Relaxed structures from a DFT study of randomly placed Al vacancies in PtAl2 (Fm-3m); 5.8 per 100 lattice sites, or 9% of the Al sites

They can include metastable forms, forms that only their symmetry keeps from distorting, and reference structures, such as a clean host or a free molecule. Many lattices were held, and may come from another functional. Learned potentials proposed many of the starting structures, and made any amorphous part.

A periodic cell (126 Al and 69 Pt atoms), relaxed in PBEsol with the lattice free:
195
Lattice="5.6371 -8.1128 8.2814 -11.8754 -8.8385 -3.0908 8.7028 -8.744 -11.8353" pbc="T T T"
Al -1.385 -16.158 -13.795
Pt -0.059 -17.494 -12.217
Pt 2.935 -14.5 -12.2
Pt -2.81 -14.229 -11.561
Al -1.6 -18.971 -10.765
Al -1.501 -16.136 -10.762
Al 1.337 -15.887 -10.789
Al 1.354 -18.861 -10.655
Al -4.44 -15.891 -10.674
Al 4.364 -13.072 -10.653
Al 7.4 -10.252 -10.675
Al 4.297 -15.945 -10.63
Al 1.602 -13.08 -10.607
Al 4.69 -10.244 -10.465
Pt -3.435 -12.352 -9.702
Pt -0.325 -14.281 -9.505
Pt -5.841 -14.213 -9.375
Pt -0.245 -20.469 -9.278
Pt -3.079 -17.471 -9.3
Pt 2.694 -17.307 -9.191
Pt 8.851 -11.681 -9.165
Pt 2.888 -11.435 -9.226
Pt 6.082 -8.55 -9.198
Pt 5.793 -14.527 -9.139
Al 3.583 -21.382 -7.996
Al 1.036 -18.681 -7.891
Al -4.554 -15.901 -7.864
Al -1.675 -15.816 -7.949
Al 1.13 -15.713 -7.892
Al -1.702 -12.823 -7.95
Al 1.143 -12.822 -7.851
Al -1.703 -18.923 -7.781
Al 4.266 -12.933 -7.751
Al 4.132 -18.716 -7.653
Al 7.303 -16.018 -7.656
Al 4.116 -15.792 -7.712
Al 7.203 -13.01 -7.699
Al -7.23 -12.649 -7.7
Al -3.836 -10.45 -7.699
Al 7.4 -10.138 -7.744
Al 4.425 -9.937 -7.739
Al 10.072 -13.205 -7.588
Al -4.57 -13.03 -7.626
Al 1.604 -10.007 -7.64
Al 4.754 -7.096 -7.59
Al 0.945 -21.666 -7.476
Pt -0.335 -11.182 -6.505
Pt -0.347 -17.233 -6.354
Pt -3.057 -14.454 -6.367
Pt 2.355 -19.982 -6.257
Pt 2.572 -14.275 -6.348
Pt 5.772 -11.469 -6.264
Pt -2.353 -9.134 -6.267
Pt 2.958 -8.303 -6.348
Pt 5.568 -17.286 -6.215
Pt -5.709 -11.334 -6.205
Pt 8.555 -14.465 -6.125
Al 3.965 -21.465 -5.222
Al 1.651 -24.127 -5.066
Al 12.639 -15.536 -5.115
Al -1.64 -12.868 -5.089
Al 6.59 -21.492 -4.969
Al 1.123 -12.665 -4.973
Al 1.31 -9.65 -4.95
Al 9.768 -18.426 -4.871
Al -4.609 -15.866 -4.93
Al 1.004 -15.575 -4.853
Al -7.353 -12.86 -4.931
Al 4.067 -12.792 -4.897
Al -10.366 -10.146 -4.903
Al -7.435 -10.082 -4.885
Al 4.311 -9.836 -4.877
Al -1.811 -18.81 -4.806
Al 3.882 -18.561 -4.759
Al 4.02 -15.731 -4.814
Al 7.176 -9.955 -4.765
Al 1.584 -6.751 -4.813
Al 4.45 -6.808 -4.829
Al 0.933 -21.498 -4.687
Al 0.949 -18.63 -4.703
Al -1.738 -15.851 -4.73
Al 6.928 -15.813 -4.683
Al 10.039 -12.97 -4.657
Al -4.41 -12.936 -4.706
Al 7.142 -12.935 -4.723
Al -4.118 -10.063 -4.672
Al 6.831 -18.814 -4.635
Al 9.87 -15.791 -4.543
Al -1.298 -10.248 -4.35
Al -2.598 -6.994 -4.415
Pt -0.325 -8.125 -3.594
Pt 2.645 -11.207 -3.512
Pt -6.004 -14.419 -3.43
Pt -8.89 -11.53 -3.381
Pt 2.955 -5.281 -3.398
Pt 5.062 -20.276 -3.273
Pt -3.213 -17.332 -3.329
Pt 2.371 -17.037 -3.32
Pt 5.446 -14.229 -3.321
Pt -0.46 -14.137 -3.283
Pt -5.761 -8.792 -3.288
Pt 5.731 -8.397 -3.316
Pt -0.518 -20.212 -3.156
Pt 8.597 -11.426 -3.244
Pt 8.217 -17.326 -3.138
Pt -2.748 -11.747 -3.078
Pt 11.443 -14.421 -3.043
Pt -3.477 -5.217 -2.653
Al 1.307 -6.828 -2.182
Al -7.285 -12.841 -2.051
Al 1.108 -12.578 -2.146
Al 1.21 -9.661 -2.064
Al 4.031 -9.713 -1.98
Al 6.376 -18.559 -1.905
Al 0.765 -18.462 -1.95
Al -4.567 -15.826 -1.89
Al 3.799 -15.544 -1.879
Al 4.001 -12.676 -1.91
Al -7.304 -10.127 -1.893
Al 4.239 -6.867 -1.918
Al 3.701 -18.581 -1.834
Al -1.751 -15.854 -1.819
Al 9.565 -15.672 -1.84
Al -4.436 -13.088 -1.783
Al 6.934 -12.779 -1.819
Al -10.294 -10.253 -1.8
Al 7.169 -9.88 -1.808
Al -4.392 -7.363 -1.773
Al -7.235 -7.303 -1.808
Al 6.699 -15.748 -1.748
Al 0.947 -15.621 -1.727
Al 9.929 -12.864 -1.667
Al -4.291 -10.213 -1.731
Al -1.315 -4.343 -1.714
Al 1.502 -4.115 -1.673
Al -1.44 -10.07 -1.613
Al -1.596 -7.06 -1.641
Al -2.071 -18.691 -1.488
Al -1.466 -12.917 -1.109
Pt 5.453 -11.183 -0.476
Pt 2.508 -8.189 -0.479
Pt 2.293 -13.922 -0.401
Pt 5.05 -17.116 -0.267
Pt 8.222 -14.263 -0.257
Pt -5.889 -11.591 -0.305
Pt -3.127 -14.54 -0.158
Pt 0.283 -11.246 -0.189
Pt -2.887 -8.698 -0.158
Pt 0.191 -5.828 -0.213
Pt -2.796 -2.998 -0.249
Pt -0.373 -17.243 -0.114
Al -7.945 -12.738 0.517
Al -5.268 -15.443 0.785
Al 3.892 -15.154 0.929
Al 4.042 -9.594 0.852
Al 3.974 -6.662 0.909
Al 6.467 -15.479 1.036
Al 3.772 -12.37 1.006
Al 6.653 -12.703 1.132
Al 9.474 -12.588 1.108
Al 6.927 -9.84 1.069
Al 1.34 -15.845 1.226
Al -1.206 -15.203 1.237
Al -4.321 -12.869 1.21
Al -1.285 -4.431 1.242
Al -4.413 -10.109 1.289
Al -1.379 -7.327 1.313
Al -1.435 -10.283 1.421
Al 0.971 -12.904 1.589
Al 1.368 -7.219 1.612
Pt 2.355 -4.915 1.926
Pt -3.262 -16.613 1.976
Pt 2.165 -10.715 2.074
Pt -6.622 -13.948 2.254
Pt 5.402 -8.133 2.36
Pt 5.052 -13.918 2.655
Pt 8.019 -11.42 2.785
Pt 0.037 -8.843 2.872
Pt -3.031 -11.587 2.953
Pt 0.501 -14.61 3.277
Al -4.794 -15.348 3.506
Al 3.837 -9.504 3.691
Al -1.836 -15.526 3.762
Al 3.529 -12.265 3.801
Al 7.134 -9.351 3.779
Al 3.693 -6.642 3.77
Al -1.053 -12.832 4.022
Al 1.291 -10.46 4.38
Al -1.533 -10.126 4.417
Pt -6.16 -16.902 4.93
Pt 5.589 -10.989 4.93
Pt -3.234 -13.874 4.956
Pt 2.341 -8.203 5.296
Pt -0.049 -11.669 6.045
Al 4.192 -9.574 6.503

A periodic cell (126 Al and 69 Pt atoms), relaxed in PBEsol with the lattice free:
195
Lattice="8.7749 8.989 -5.7621 -11.7795 8.5831 -3.6082 0.5949 7.9339 13.7182" pbc="T T T"
Al -4.348 15.9 -8.158
Al -1.285 15.916 -8.044
Pt -2.894 14.535 -6.552
Pt 0.072 11.635 -6.326
Al -4.504 15.986 -5.217
Al -7.341 13.076 -5.065
Al -1.439 15.995 -5.062
Al -4.427 13.146 -4.953
Al -1.496 13.094 -4.955
Al -4.389 10.159 -4.859
Al 1.523 13.104 -4.888
Al 1.481 16.096 -4.887
Al -1.431 10.177 -4.763
Al 1.474 10.188 -4.702
Al 4.437 13.104 -4.747
Al 7.402 10.249 -4.602
Pt -8.76 11.507 -3.654
Pt -3.076 17.422 -3.723
Pt -5.984 14.665 -3.554
Pt -0.023 14.565 -3.492
Pt -5.783 8.629 -3.387
Pt -2.994 11.698 -3.429
Pt 2.983 11.647 -3.345
Pt 0.032 8.741 -3.211
Pt 5.869 8.807 -3.172
Pt 2.981 5.831 -3.093
Al -4.614 18.972 -2.384
Al -10.196 9.891 -2.28
Al -1.495 18.732 -2.283
Al -1.652 16.01 -2.174
Al -7.225 6.935 -2.09
Al -7.329 10.114 -2.052
Al -7.364 13.009 -2.136
Al 1.393 13.089 -2.071
Al -4.538 16.15 -2.08
Al -4.514 13.184 -1.997
Al -1.528 13.152 -1.983
Al 1.373 16.061 -1.965
Al -4.325 7.181 -1.896
Al -4.407 10.191 -1.902
Al -1.498 10.242 -1.881
Al 4.331 13.199 -1.855
Al -1.322 4.21 -1.757
Al -1.385 7.238 -1.744
Al 4.433 7.316 -1.71
Al 4.245 10.192 -1.696
Al 7.287 10.291 -1.66
Al 1.596 4.317 -1.619
Al 1.555 7.409 -1.624
Pt -2.833 20.454 -1.166
Pt -8.724 8.485 -0.72
Pt -6.085 17.851 -0.645
Pt -5.733 5.588 -0.512
Pt -5.988 11.634 -0.511
Pt -3.131 14.657 -0.49
Pt -0.18 17.531 -0.501
Pt -2.745 2.724 -0.354
Pt -2.969 8.718 -0.405
Pt -0.05 11.662 -0.448
Pt 2.852 14.611 -0.377
Pt 0.038 5.762 -0.253
Pt 5.726 11.739 -0.312
Pt 3.176 8.595 -0.024
Al -3.921 18.569 0.245
Al 2.24 12.288 0.295
Al -0.885 15.314 0.326
Al -1.438 19.432 0.612
Al 1.279 9.902 0.746
Al -10.304 9.97 0.652
Al -5.005 15.983 0.666
Al -1.769 12.896 0.789
Al -7.444 10.074 0.922
Al -7.466 13.199 0.946
Al 1.497 16.265 0.875
Al -4.425 7.187 1.027
Al -4.486 10.211 1.044
Al -4.589 13.108 0.986
Al -1.466 7.281 1.144
Al -1.493 10.119 1.072
Al 7.244 13.19 1.149
Al 1.232 19.064 1.06
Pt -2.004 22.312 1.075
Al -1.413 4.244 1.183
Al 4.485 13.375 1.173
Al 4.242 16.155 1.162
Al 1.475 4.329 1.339
Al 1.498 7.135 1.254
Pt -2.468 16.887 1.445
Pt 3.778 10.899 1.607
Pt 0.663 13.843 1.601
Al 4.445 7.428 1.801
Pt -5.198 19.862 1.91
Pt -9.001 11.561 2.33
Pt -5.95 8.648 2.442
Pt -2.997 5.725 2.506
Pt -2.997 11.645 2.525
Pt -6.026 14.601 2.49
Pt 0.094 8.707 2.623
Al -6.657 17.957 2.583
Pt -0.521 20.451 2.625
Pt 0.011 2.77 2.697
Pt 2.58 17.526 2.657
Pt 5.854 14.575 2.844
Pt 2.851 5.776 2.869
Al -3.16 21.001 2.956
Al 2.227 12.308 3.147
Al -0.864 15.276 3.145
Al -3.611 15.36 3.079
Al -0.951 18.012 3.079
Al -3.859 18.168 3.16
Al 2.621 9.478 3.282
Al -0.598 12.456 3.27
Al 1.971 15.108 3.327
Al -8.127 15.727 3.479
Al 4.986 11.916 3.595
Al -10.366 13.413 3.553
Al -7.525 12.853 3.823
Al -4.713 12.982 3.847
Al 1.37 19.469 3.845
Al -1.675 10.021 3.894
Al -7.434 10.094 3.925
Al 4.386 16.447 3.947
Al -1.577 4.242 4.047
Al -4.482 7.225 4.02
Al -1.578 7.219 3.973
Al -4.556 10.105 4.032
Al 7.437 13.022 4.046
Al 1.379 4.241 4.237
Pt 0.926 22.286 4.216
Al 1.406 7.259 4.376
Pt -5.364 16.62 4.419
Pt 3.826 19.324 4.498
Pt 3.905 7.798 4.647
Pt 0.741 10.762 4.582
Pt -2.335 13.742 4.583
Pt 0.63 16.785 4.637
Pt 3.644 13.892 4.685
Pt 6.759 16.675 4.713
Pt -2.288 19.43 4.678
Pt -6.869 14.548 5.431
Pt -0.225 5.753 5.467
Pt -6.013 11.605 5.519
Pt -2.996 8.692 5.558
Al -9.365 15.084 5.713
Al -6.803 18.078 5.836
Al -3.837 20.978 5.837
Al -0.672 21.038 5.754
Al 2.326 20.98 5.918
Al -0.786 15.145 6.029
Al -3.823 17.926 5.957
Al 2.309 9.384 6.138
Al -0.757 12.241 6.123
Al 2.094 12.27 6.073
Al -4.006 15.109 6.061
Al 2.271 18.079 6.129
Al -0.47 9.314 6.248
Al -3.541 12.246 6.188
Al 8.185 15.215 6.248
Al 2.154 15.275 6.213
Al -0.888 18.017 6.155
Al 5.227 18.111 6.217
Al 5.25 15.253 6.255
Al 4.744 12.55 6.487
Al -1.756 7.067 6.982
Al -4.664 10 7.148
Al -7.723 12.898 7.132
Pt -7.986 16.425 7.283
Pt -5.252 19.511 7.309
Pt 1.025 7.498 7.37
Pt -2.352 16.51 7.53
Pt -2.164 10.633 7.581
Pt -5.222 13.493 7.575
Pt 0.689 13.738 7.606
Pt 6.65 13.685 7.676
Pt 3.675 16.693 7.668
Pt 3.611 10.812 7.75
Al -9.532 17.872 8.501
Al -9.516 14.71 8.575
Al -6.579 15.131 8.815
Al -6.64 17.965 8.751
Al -0.419 9.193 9.015
Al -3.673 12.126 9.021
Al -0.719 12.099 9.021
Al -3.736 14.959 8.965
Al -0.792 15.186 9.047
Al 2.145 12.285 9.108
Al 2.161 15.212 9.115
Al 5.095 15.181 9.104
Al -0.336 6.412 9.189
Al 5.112 12.295 9.282
Pt -10.966 16.279 9.934
Pt -2.183 13.603 10.494
Pt 0.804 10.735 10.597
Al -3.66 11.972 11.805
Al -0.628 9.129 11.97

A periodic cell (126 Al and 69 Pt atoms), relaxed in PBEsol with the lattice free:
195
Lattice="11.6889 -2.9106 8.7777 2.9231 14.5449 -0.0042 -5.8208 2.8997 14.5944" pbc="T T T"
Al 1.52 10.214 1.45
Al 1.44 1.389 1.462
Al 1.446 4.407 1.457
Pt 0.025 2.856 2.936
Pt 2.964 5.775 2.906
Pt 2.813 -0.059 2.959
Pt 3.01 11.705 2.95
Al 4.437 4.233 4.231
Al 4.318 1.357 4.327
Al 4.413 7.289 4.316
Al 7.269 7.329 4.331
Al 1.538 10.223 4.348
Al 7.296 10.197 4.328
Al -1.443 1.435 4.418
Al 1.449 4.345 4.382
Al 1.502 7.266 4.357
Al 4.438 10.184 4.392
Al 1.475 13.105 4.388
Al 7.284 13.05 4.414
Al 4.45 13.036 4.543
Pt 5.84 5.745 5.731
Pt 5.88 -0.047 5.814
Pt 2.924 2.868 5.773
Pt 2.969 8.733 5.841
Pt -0.009 11.64 5.832
Pt 0.018 5.844 5.887
Pt 8.714 8.836 5.853
Pt 2.921 14.501 5.911
Pt 5.908 11.541 5.956
Al 7.397 -1.481 7.224
Al 4.375 4.3 7.208
Al 7.297 7.262 7.229
Al 10.318 10.254 7.201
Al -1.488 1.438 7.348
Al 4.398 1.419 7.269
Al 7.356 1.397 7.332
Al 1.468 1.459 7.289
Al 10.218 1.471 7.336
Al 1.458 4.313 7.302
Al -1.453 4.353 7.344
Al 7.318 4.364 7.271
Al 10.249 4.46 7.273
Al 4.453 7.231 7.257
Al 1.493 7.306 7.335
Al 10.219 7.366 7.273
Al 1.47 10.174 7.323
Al 1.462 13.067 7.343
Al 7.327 13.087 7.324
Al -1.421 7.29 7.405
Al 4.453 10.098 7.385
Al 4.398 13.023 7.392
Pt 5.868 2.898 8.735
Pt 11.681 2.936 8.742
Pt 2.967 5.795 8.716
Pt 8.781 5.862 8.732
Pt 11.751 8.739 8.7
Pt 8.794 11.604 8.698
Pt 8.858 -0.093 8.804
Pt 2.913 0.011 8.795
Pt -0.023 2.865 8.824
Pt 5.924 8.691 8.773
Pt 0.018 8.758 8.843
Pt 2.94 11.591 8.81
Pt -0.003 14.528 8.826
Al 10.367 -1.603 10.207
Al 7.349 1.435 10.199
Al 4.403 1.478 10.23
Al 1.489 4.352 10.219
Al 4.445 4.392 10.184
Al 7.341 4.393 10.223
Al 10.257 4.39 10.226
Al 1.505 7.238 10.225
Al 4.475 7.277 10.179
Al 10.279 7.266 10.194
Al 10.24 10.132 10.173
Al 13.219 10.142 10.23
Al 4.417 10.154 10.243
Al 7.316 10.192 10.218
Al 10.222 13.019 10.174
Al 7.31 13.064 10.199
Al 10.299 1.397 10.269
Al 1.484 1.462 10.285
Al -1.4 7.195 10.284
Al -1.504 10.198 10.251
Al 1.513 13.06 10.288
Al 4.375 13.101 10.318
Al -1.415 1.372 10.359
Al -1.538 4.211 10.374
Al -1.632 13.215 10.354
Pt -2.966 8.642 11.646
Pt 8.764 8.681 11.647
Pt 5.866 -0.024 11.659
Pt 8.812 2.881 11.684
Pt 2.99 2.952 11.67
Pt 0.028 5.733 11.706
Pt 5.857 5.821 11.72
Pt 11.769 5.821 11.669
Pt 2.949 8.698 11.679
Pt 5.859 11.625 11.701
Pt 11.706 11.597 11.661
Pt -0.047 11.666 11.683
Pt 2.998 14.581 11.824
Pt -2.97 2.735 11.894
Al 1.482 10.227 13.044
Al 7.325 1.438 13.148
Al -4.397 4.336 13.135
Al 4.422 4.353 13.133
Al 10.282 4.354 13.143
Al -1.463 7.234 13.129
Al 1.449 7.222 13.112
Al 10.282 7.226 13.105
Al -1.493 10.109 13.097
Al 10.186 10.139 13.103
Al 7.293 13.084 13.14
Al 1.394 13.219 13.147
Al 4.407 1.436 13.158
Al 10.255 1.424 13.206
Al 1.538 1.631 13.198
Al -1.417 4.343 13.206
Al 7.364 4.35 13.173
Al 4.279 7.196 13.166
Al 7.339 7.243 13.158
Al 7.282 10.123 13.157
Al 4.37 10.211 13.165
Al -1.413 12.979 13.222
Al 10.243 13.061 13.15
Al -1.232 1.6 13.328
Pt -0.151 14.803 14.439
Pt 2.912 11.753 14.544
Pt -2.651 17.175 14.548
Pt 5.862 2.882 14.637
Pt 2.766 5.634 14.582
Pt -2.972 5.818 14.571
Pt 5.788 8.65 14.606
Pt 0.035 8.742 14.552
Pt -2.936 11.624 14.561
Pt 8.748 11.615 14.598
Pt 5.847 14.541 14.612
Pt 8.736 -0.009 14.668
Pt 8.839 5.813 14.655
Pt 0.189 3.179 14.804
Al 1.378 13.278 15.927
Al 1.378 1.37 15.972
Al 4.408 4.363 15.986
Al -1.412 7.237 15.991
Al 4.275 7.178 16.006
Al 1.465 7.266 16.01
Al -1.484 10.186 16.017
Al 4.388 10.217 16.02
Al 1.503 10.266 15.961
Al -1.452 13.221 15.993
Al 7.361 4.327 16.108
Al -1.602 4.363 16.094
Al 7.293 7.246 16.103
Al 7.282 10.146 16.075
Al 10.207 10.197 16.112
Al 4.416 13.049 16.081
Al 7.28 13.075 16.085
Al 10.158 13.091 16.124
Al 1.379 16.103 16.068
Al 7.241 1.425 16.167
Al 4.227 1.533 16.185
Al 10.216 7.328 16.159
Pt 2.41 3.354 17.007
Pt 0.103 5.649 17.359
Pt 0.011 11.705 17.397
Pt 5.779 5.771 17.507
Pt 2.918 8.766 17.461
Pt 2.92 14.58 17.478
Pt 5.729 -0.014 17.605
Pt 8.792 2.84 17.631
Pt 8.719 8.776 17.601
Pt 5.871 11.599 17.583
Al 1.673 1.568 18.809
Al 4.23 4.165 18.822
Al 1.51 7.218 18.884
Al 4.392 7.309 18.95
Al 7.208 4.297 18.979
Al 1.436 4.398 19.048
Al 7.271 7.247 18.984
Al 4.316 10.254 19.009
Al 4.444 13.179 18.976
Al 10.278 13.16 18.955
Al 7.27 1.386 19.076
Al 7.48 12.805 19.132
Pt 6.044 14.601 20.32
Pt 5.736 2.836 20.429
Pt 2.985 5.8 20.437
Pt 5.869 8.828 20.39
Pt 9.294 12.048 20.94
Al 7.462 10.296 21.712
Al 7.238 4.302 21.855
Al 7.301 7.303 21.86
Al 7.331 13.138 21.915
Al 4.52 1.331 22.003
